DFT results

DFT (r2SCAN) run on chalcopyrite-type zinc tin phosphide (remark: signs depend on the cell's orientation) finished: piezoelectric modulus d14 = -0.5 pC/N, piezoelectric modulus d36 = -0.1 pC/N
DFT (r2SCAN) run on Sn (Fm-3m) finished: E_form = 0.25 eV per atom [measured: Sn (grey tin, Fd-3m): formation enthalpy -2.09 kJ/mol (298 K, relative to white tin)]
DFT (r2SCAN) run on Cd2P3I (C2/c) finished: vib. free energy (50 K) = 35 meV/atom, vib. free energy (100 K) = 30 meV/atom, vib. free energy (200 K) = 8 meV/atom, vib. free energy (298 K) = -24 meV/atom, vib. free energy (600 K) = -163 meV/atom, vib. free energy (1000 K) = -407 meV/atom
r2SCAN + SOC run on CdCu2SiTe2S2 (C2) (remark: The undoped crystal's own electrons and holes change the coefficient by 10 μV/K or more up to 10¹⁸ per cm³ at 900 K, and the second set's often at heavier doping and lower temperature too. Those values hang on the gap, and on giving electrons and holes the same relaxation time. r2SCAN usually makes a gap too narrow. HSE06 gives these bands a gap of 1.55 eV) finished: intrinsic conductivity per unit relaxation time (σ/τ) along the best-conducting principal axis at T = 600 K = 0.00040 ×10¹⁸ per Ω m s, intrinsic conductivity per unit relaxation time (σ/τ) along the best-conducting principal axis at T = 900 K = 0.017 ×10¹⁸ per Ω m s, second-largest principal value of intrinsic σ/τ at 600 K = 0.00037 ×10¹⁸ per Ω m s, second-largest principal value of intrinsic σ/τ at 900 K = 0.017 ×10¹⁸ per Ω m s, electrical conductivity divided by relaxation time (undoped, third-best conducting axis, 600 K) = 0.00028 ×10¹⁸ per Ω m s, electrical conductivity divided by relaxation time (undoped, third-best conducting axis, 900 K) = 0.013 ×10¹⁸ per Ω m s